DFT results

With GGA-PBEsol, we obtain for TiAg (#221) a density of 7.668 g/cm³, a mean distance to the nearest neighbour of 2.798 Å, a lattice constant a of 3.231 Å and a mean distance from the Ti site to its 8 nearest neighbours of 2.798 Å. Calculations on PdZnAl4 (#97) (+2.4% biaxial strain in the (100) plane) with PET-OMat-S (machine-learned potential) yield a volume of 16.6 Å³ per atom.